{"compound": "Zr₄Ti₄CuAg₃", "space_group": "Cm", "method": "DFT-PBEsol", "computed band gap [eV]": 0.00}
{"compound": "CaPdMn", "space_group": "Imma", "method": "DFT-HSE06", "remark": "not the ground state", "computed band gap [eV]": 0.00}
{"compound": "Mg₂PbGeO₄", "space_group": "Cm", "method": "HSE06@PBE", "computed band gap [eV]": 2.47}
{"compound": "Ta₃NbW₂Ag₂", "space_group": "Pmm2", "method": "HSE12s", "computed band gap [eV]": 0.00}
{"compound": "CoNi₂Ge", "space_group": "P4/mmm", "system": "in the CoNi₂Sn lattice", "method": "v2-sregTM", "computed band gap [eV]": 0.00}
{"compound": "C₆H₈Cl₆Cu₂N₄", "space_group": "P1̄", "system": "ε_biax = -2.4% in the (001) plane, all other strains zero", "method": "HSE06+D3(BJ)", "remark": "not the ground state", "computed band gap [eV]": 2.46}
{"compound": "WTa2Si2C5", "space_group": "R3m", "method": "DFT-PBEsol", "computed band gap [eV]": 0.00}
{"compound": "MnB₄", "space_group": "Pnnm", "system": "biaxial ε∥ = +2%, (100) plane", "method": "DFT-r2SCAN", "computed band gap [eV]": 0.00}